crystal; space group; case; theory; remark; result
HgF2; Pnma; -; DFT-r2SCAN; -; calculated energy gap 1.35 eV
PtSe6SnTi; #146; -; rVV10; doubtful: the cell and its end members may not have kept one structure; formation energy referenced to the R-3 phases of SnPt2Se6 and SnTi2Se6 43.41 meV per atom
BaTe4Tl2; #125; -; r2SCAN+D3(BJ)-ATM; -; calculated energy gap 0.00 eV
CoIr3Sb4Te4; R3; -1.2% biaxial strain in the (0001) plane; DFT-HSE06; -; lowest optical-branch frequency at the BZ center (negative for an imaginary mode) 94.44 1/cm